Calculated properties

When S on Si's site next to interstitial Cl in diamond cubic Si (Fd-3m) (charge 0, spin 1/2, about Cs symmetry, nucleus: Si with 4 Si at 2.34 to 2.36 Å, 3.44 Å from the atom with the most spin, mean of 2 alike) is calculated with HSE06, the integrated spin magnetization in the atom's Voronoi volume is 0.021 electrons, the N$_{s}$↑ − N$_{s}$↓ in the atom's PAW sphere is 0.003 electrons, the l = 1 component of the spin population in the atom's PAW sphere is -0.001 electrons and the d-projected spin magnetization within the atom's PAW sphere is 0.003 electrons. We ran r2SCAN on HSE06 geometries on a titanium-for-hafnium substitution in monoclinic HfO$_{2}$ (P2$_{1}$/c) (charge -2, spin 1, about C1 symmetry, nucleus: Hf with 7 O at 1.97 to 2.29 Å, 3.92 Å from the atom with the most spin) and found that its integrated spin magnetization in the atom's Voronoi volume is 0.012 electrons. We ran PBEsol on HSE06 geometries on an indium-for-silicon substitution in 4H-SiC (P6$_{3}$mc) (4H polytype, charge 0, spin 1/2, on the hexagonal site of Si, about C1 symmetry, nucleus: Si with 4 C at 1.85 to 1.89 Å, 1.85 Å from the atom with the most spin) and found that its integrated spin magnetization in the atom's Voronoi volume is 0.004 electrons. When a titanium-for-tin substitution in rutile SnO$_{2}$ (charge +1, spin 1/2, about C2v symmetry, nucleus: Sn with 6 O at 2.06 to 2.09 Å, 3.73 Å from the atom with the most spin, mean of 2 alike) is calculated with HSE06, the integrated spin magnetization in the atom's Voronoi volume is 0.000 electrons. When a scandium-for-silicon substitution in α-quartz SiO$_{2}$ (charge 0, spin 1/2, about C1 symmetry, nucleus: Si with 4 O at 1.60 to 1.63 Å, 4.17 Å from the atom with the most spin) is calculated with HSE06 (remark: HSE06, which gave the structure, may spread the hole too far), the integrated spin magnetization in the atom's Voronoi volume is 0.000 electrons. When Si on N's site next to interstitial H in β-Si3N4 (P63/m) (charge -1, spin 1/2, on the N site with 3 Si at a mean 1.74 Å, about C1 symmetry, nucleus: Si with 4 N at 1.70 to 1.74 Å, 4.05 Å from the atom with the most spin) is calculated with DD-PBE0 on HSE06 geometries (remark: this charge is never the stable one), the integrated spin magnetization in the atom's Voronoi volume is 0.005 electrons. We ran HSE06 on an oxygen divacancy in monoclinic ZrO$_{2}$ (P2$_{1}$/c) (charge +1, spin 1/2, on the O site with 4 Zr at a mean 2.21 Å and the O site with 3 Zr at a mean 2.09 Å, about C1 symmetry, nucleus: Zr with 7 O at 2.05 to 2.28 Å, 6.3 Å from the atom with the most spin) and found that its integrated spin magnetization in the atom's Voronoi volume is 0.003 electrons, its N$_{s}$↑ − N$_{s}$↓ in the atom's PAW sphere is 0.001 electrons and its d-projected spin magnetization within the atom's PAW sphere is 0.002 electrons. We ran HSE06 on a carbon interstitial defect in zinc-blende SiGe (an ordered alloy, charge +1, spin 1/2, about C2v symmetry, nucleus: Ge with 4 Si at 2.38 to 2.40 Å, 3.33 Å from the atom with the most spin, mean of 4 alike) (remark: sensitive to the k-mesh) and found that its integrated spin magnetization in the atom's Voronoi volume is 0.037 electrons, its N$_{s}$↑ − N$_{s}$↓ in the atom's PAW sphere is 0.004 electrons, its l = 1 component of the spin population in the atom's PAW sphere is 0.021 electrons and its d-projected spin magnetization within the atom's PAW sphere is 0.001 electrons. When a gallium vacancy defect in zinc-blende GaAs (F$\bar{4}$3m) (charge 0, spin 3/2, about C3v symmetry, nucleus: Ga with 4 As at 2.45 to 2.46 Å, 6.19 Å from the atom with the most spin, mean of 3 alike) is calculated with HSE06, the integrated spin magnetization in the atom's Voronoi volume is 0.010 electrons, the N$_{s}$↑ − N$_{s}$↓ in the atom's PAW sphere is 0.001 electrons, the l = 1 component of the spin population in the atom's PAW sphere is 0.007 electrons and the d-projected spin magnetization within the atom's PAW sphere is 0.001 electrons. We ran r2SCAN on HSE06 geometries on an aluminum-for-lanthanum substitution in hexagonal La$_{2}$O$_{3}$ (charge -1, spin 1/2, about Cs symmetry, nucleus: La with 7 O at 2.34 to 2.77 Å, 4.09 Å from the atom with the most spin, mean of 2 alike) (remark: the cell is far too small for this state) and found that its integrated spin magnetization in the atom's Voronoi volume is 0.005 electrons.